Simulation summary

According to PET-OMAD-S (machine-learned potential), B2NP [P3m1] (+1.6% uniaxial strain along [1-100]) has a strain energy per atom of 2.392 meV atom⁻¹ and a stress along the uniaxial loading direction (positive for tension) of 5.168 GPa.

At the AM05 level, zinc-blende ZnSe [F-43m] (+2% biaxial strain in the (111) plane) shows a strain energy per atom of 6.616 meV atom⁻¹ and an avg. in-plane stress (+ = tension) of 2.416 GPa.

According to PET-OMat-S (machine-learned potential), PtRb2C2 [P-3m1] (+1.5% biaxial strain in the (0001) plane) has a strain energy per atom of 2.041 meV atom⁻¹ and an avg. in-plane stress (+ = tension) of 0.775 GPa.

According to PBE+D3, Mg2BaSb2 [P-3m1] (+1.6% biaxial strain in the (0001) plane) has a strain energy per atom of 4.192 meV atom⁻¹ and an avg. in-plane stress (+ = tension) of 1.248 GPa.

According to PBEsol+D3(BJ), Mg2Si [Fm-3m] (-2.25% biaxial strain in the (001) plane) has a strain energy per atom of 10.16 meV atom⁻¹ and an avg. in-plane stress (+ = tension) of -3.601 GPa.

At the MACE-MPA-0 (machine-learned potential) level, C54 TiSi2 [Fddd] (+2% biaxial strain in the (001) plane) shows a strain energy per atom of 9.256 meV atom⁻¹ and an avg. in-plane stress (+ = tension) of 5.274 GPa.

At the DFT (PBEsol) level, AlGa2NAs2 [I-4m2] (+1% biaxial strain in the (001) plane) shows a strain energy per atom of 1.545 meV atom⁻¹ and an avg. in-plane stress (+ = tension) of 1.332 GPa.

According to PET-OMat-S (machine-learned potential), zinc-blende BAs (+1.2% biaxial strain in the (001) plane) has a strain energy per atom of 3.299 meV atom⁻¹ and an avg. in-plane stress (+ = tension) of 3.196 GPa.

At the GFN1-xTB (tight binding) level, zinc-blende GaAs [F-43m] (-1.2% biaxial strain in the (001) plane) shows a strain energy per atom of 1.936 meV atom⁻¹ and an avg. in-plane stress (+ = tension) of -1.081 GPa.

According to PET-OMat-S (machine-learned potential), B2NAs [P-4m2] (-1% biaxial strain in the (001) plane) has a strain energy per atom of 2.357 meV atom⁻¹ and an avg. in-plane stress (+ = tension) of -3.599 GPa.

According to PET-OMat-S+D3(BJ) (machine-learned potential), CuAu-ordered GaInP2 [P-4m2] (-1.5% biaxial strain in the (001) plane) has a strain energy per atom of 3.401 meV atom⁻¹ and an avg. in-plane stress (+ = tension) of -1.642 GPa.

According to r2SCAN+rVV10, graphite (C) [P63/mmc] (+2.4% biaxial strain in the (0001) plane) has a strain energy per atom of 37.61 meV atom⁻¹ and an avg. in-plane stress (+ = tension) of 27.46 GPa.

According to DFT (PBEsol), Al2AsSb [P-4m2] (+1.2% uniaxial strain along [001]) has a strain energy per atom of 0.699 meV atom⁻¹ and a stress along the uniaxial loading direction (positive for tension) of 0.750 GPa.

At the PET-MAD-S 1.6+D3(BJ) (machine-learned potential) level, Al2GaBN4 [I-42m] (+1.6% biaxial strain in the (100) plane, other dimensions held) shows a strain energy per atom of 7.618 meV atom⁻¹ and an avg. in-plane stress (+ = tension) of 7.905 GPa.

At the DFT (PBEsol) level, wurtzite ZnO (+2% uniaxial strain along [0001], other dimensions held) shows a strain energy per atom of 2.890 meV atom⁻¹ and a stress along the uniaxial loading direction (positive for tension) of 4.251 GPa.

At the DFT-LDA level, AuLaGe [P63mc] (+1.5% biaxial strain in the (0001) plane, other dimensions held) shows a strain energy per atom of 7.764 meV atom⁻¹ and an avg. in-plane stress (+ = tension) of 3.614 GPa.

According to rev-vdW-DF2, BN [Fmm2] (-3% biaxial strain in the (010) plane) has a strain energy per atom of 58.26 meV atom⁻¹ and an avg. in-plane stress (+ = tension) of -37.13 GPa.

At the DFT (PBEsol) level, PtK2Br4 [P4/mmm] (+2% biaxial strain in the (001) plane, other dimensions held) shows a strain energy per atom of 2.293 meV atom⁻¹ and an avg. in-plane stress (+ = tension) of 0.580 GPa.

At the GFN1-xTB (tight binding) level, wurtzite InN (+3.6% uniaxial strain along [11-20]) shows a strain energy per atom of 5.891 meV atom⁻¹ and a stress along the uniaxial loading direction (positive for tension) of 3.049 GPa.

According to DFT-LDA, half-Heusler AlLiSi (+1% biaxial strain in the (110) plane) has a strain energy per atom of 1.698 meV atom⁻¹ and an avg. in-plane stress (+ = tension) of 1.591 GPa.

At the MACE-MPA-0 (machine-learned potential) level, zinc-blende AlP (+2.4% shear strain between [110] and [001]) shows a strain energy per atom of 2.338 meV atom⁻¹ and a shear stress of 1.506 GPa.

According to PET-OMAD-S (machine-learned potential), rock-salt CsF (-1% biaxial strain in the (001) plane) has a strain energy per atom of 0.901 meV atom⁻¹ and an avg. in-plane stress (+ = tension) of -0.569 GPa.

According to MACE-MPA-0 (machine-learned potential), rock-salt SrSe (-1.6% uniaxial strain along [110]) has a strain energy per atom of 1.660 meV atom⁻¹ and a stress along the uniaxial loading direction (positive for tension) of -1.066 GPa.

According to PBE+SOC, zinc-blende AlSb (+1% biaxial strain in the (001) plane) has a strain energy per atom of 1.440 meV atom⁻¹ and an avg. in-plane stress (+ = tension) of 0.761 GPa.

At the SevenNet-l3i5+D3(BJ) (machine-learned potential) level, ZnSiN2 [R3m] (-4.5% biaxial strain in the (0001) plane, other dimensions held) shows a strain energy per atom of 66.08 meV atom⁻¹ and an avg. in-plane stress (+ = tension) of -24.20 GPa.

At the PET-OMat-S (machine-learned potential) level, zinc-blende InP (-2.25% uniaxial strain along [001]) shows a strain energy per atom of 2.043 meV atom⁻¹ and a stress along the uniaxial loading direction (positive for tension) of -1.107 GPa.

At the SCAN level, antifluorite Na2Te (-0.8% uniaxial strain along [110]) shows a strain energy per atom of 0.317 meV atom⁻¹ and a stress along the uniaxial loading direction (positive for tension) of -0.396 GPa.

At the GFN1-xTB (tight binding) level, zinc-blende AlAs [F-43m] (-3.6% uniaxial strain along [110], other dimensions held) shows a strain energy per atom of 10.68 meV atom⁻¹ and a stress along the uniaxial loading direction (positive for tension) of -4.516 GPa.

At the EAM (force field) level, Al [Fm-3m] (-0.8% biaxial strain in the (111) plane) shows a strain energy per atom of 0.820 meV atom⁻¹ and an avg. in-plane stress (+ = tension) of -0.991 GPa.

At the SevenNet-0 (machine-learned potential) level, ZnBeS2 [P3m1] (-2% uniaxial strain along [0001]) shows a strain energy per atom of 2.886 meV atom⁻¹ and a stress along the uniaxial loading direction (positive for tension) of -2.649 GPa.

At the PBE+D3 level, cubic SrCl2 (-3% uniaxial strain along [111]) shows a strain energy per atom of 2.379 meV atom⁻¹ and a stress along the uniaxial loading direction (positive for tension) of -0.859 GPa.

According to revPBE+D3(BJ)+SOC, B2PSb [R3m] (+3% biaxial strain in the (0001) plane) has a strain energy per atom of 24.29 meV atom⁻¹ and an avg. in-plane stress (+ = tension) of 8.557 GPa.